First-principles data

According to r²SCAN, rhombohedral Au2InMg4 [R-3m, #166] has a formation energy from the elements of -0.4 eV atom⁻¹. According to r²SCAN, rhombohedral In6Na2Tl [R-3m, #166] has a formation energy from the elements of -0.1 eV atom⁻¹. At the r²SCAN level, trigonal Al2La2PdPt3 [P3m1, #156] shows a formation energy from the elements of -1.1 eV atom⁻¹. According to r²SCAN, monoclinic Pd5Zr [C2/m, #12] has a formation energy from the elements of -0.6 eV atom⁻¹.